clean (10-10) facet of wurtzite-structure ZnO, ligand transfer O* + CCl4 → O-CCl3* + Cl*, which hands Cl to a top Zn atom (originally bonded to 3 O), lateral cell area of 1.34 nm² by r2SCAN+rVV10 => q_TS(Zn) of the reacting atom (Bader) 1.27 e, q_TS(O) of the reacting atom (Bader) -1.25 e, q_TS(C) of the reacting atom (Bader) 0.48 e, q_TS(Cl) of the reacting atom (Bader) -0.58 e